DFT results

Compound  Case  Theory  Remark  Te(attacked)–O(leaving) distance [angstrom]  d(Te–N) between the attacked atom and the N from the molecule [angstrom]  Distance d(N–H) between the molecule's N and the H being transferred [angstrom]  O···H distance (leaving atom to transferred atom) [angstrom]
amorphous TeO2  reaction Te-O + NH3 → Te-NH2 + H-O of one molecule with one Te-O bond, at one 1.99 Å bond picked as typical, with the attacked Te bonded to 4 O, and the leaving O to 2 Te at an angle of 126° to the bond, in the product  r2SCAN+rVV10  a learned potential made the glass; other bonds change too  3.46  1.99  2.63  1.00